Computed values

We ran HSE06 on r²SCAN geometries on InAlP2 (P-4m2) with Te on 3.12% of the P sites (6.8×10²⁰ cm⁻³) (ordered alloy, periodic array of neutral dopants, at the undoped r2SCAN lattice, no spin-orbit coupling) (remark: this method missed its lab check) and found that its calculated energy gap change due to doping, between the band edges of host character is -0.060 eV. When SnO2:Mn (P42/mnm, 4.17% of the Sn sublattice, [Mn] = 1.1×10²¹ cm⁻³) (periodic array of neutral dopants, at the undoped r2SCAN lattice, no spin-orbit coupling) is calculated with TASK on r²SCAN geometries (remark: not checked against measurements; other states lie between the host-like edges), the calculated energy gap change due to doping, between the band edges of host character is 0.036 eV.